When the band of the rock of CH3 bonded to N (mixed with the antisymmetric deformation of CH3 bonded to N; the highest in wavenumber of 3 such; 3 modes per cell) at the reacting site after the step Ge-O-H* + Hf(NMe2)4 → Ge-O-Hf(NMe2)3* + HNMe2 (earlier: GeCl4 binds at O-H and loses Cl as HCl, then H2O replaces the grafted group's Cl with OH, releasing HCl (three times)) on hydroxylated α-cristobalite SiO2(101) (single silanols, 4.9 OH/nm²) (1.6 nm² supercell) is calculated with rev-vdW-DF2 (remark: not checked against measurements; the product may have lower forms), the IR intensity per cell with the field normal to the surface is 19 km/mol.